Simulation summary

When a neutral copper vacancy in TiNi₄Cu [F-43m] (vs. pure elements, 24 atoms/cell) is calculated with GGA-PBEsol, the ΔEf is 2.1 eV. We ran GGA-PBEsol on the (10-10) surface plane of Y₃Pt₂AuZn₃ [P-62m] (12.6 Å thick layer) and found that its calculated VBM–CBM gap is 0.0 eV.